First-principles data

With HSE06 (partly with r²SCAN force constants) + T-matrix and Boltzmann transport, we obtain for Y at the Si position in β-Si₃N₄ [P6₃/m, no. 176] (direction-averaged, q = -1, n_def = 1e20 cm⁻³, carrier-phonon scattering not included) (remark: the same calculation in r2SCAN missed its lab check on dopants that give free carriers; the defect's scattering is probably a little low; this method makes the pure crystal's conductivity far too high) a lattice thermal conductivity at 300 K (with only the defect's force-constant change) of 68.9 W/(m K).